- Mn3Ga2O8 (space group C2/m): r2SCAN E_form -1.99 eV/atom
- Ni7GaAs2 (space group I4/mmm): PBEsol magnetic moment per atom 0.00 μ_B/atom